Computed values

1. α-cristobalite SiO2(101) with 4.9 single silanols per nm², reaction O-SiH2(NEt2)* + NH2 → O-SiH2(NEtCHMe)* + NH3 (hydrogen abstraction by a radical; following O-H* + SiH2(NEt2)2 → O-SiH2(NEt2)* + HNEt2; the grafted Si is bonded to one O of the surface), 1.63 nm² cell: HSE06-D3(BJ)//r²SCAN+rVV10 (remark: not checked against measurements; depends by tenths of an eV on whether the radical is hydrogen-bonded; depends on whether the radical takes a hydrogen bond) activation barrier (from the adsorbed state) 0.41 eV
2. β-Si$_{3}$N$_{4}$(0001) with F and NH coverages of 6.0 and 6.0 nm⁻², etch step (*N)SiF3 + HF(g) + HF(g) → *NH + HF(g) + SiF4(g) (HF breaking the last Si-N back bond, with a second HF as the proton's relay; once the site has reacted with 2 HF), in-plane cell area of 1.50 nm²: r²SCAN+rVV10 (remark: this method missed its lab check on barriers) activation barrier (from the adsorbed state) 1.20 eV, transition-state energy (relative to the separated reactants) 0.27 eV, reverse barrier (from the adsorbed products) 1.73 eV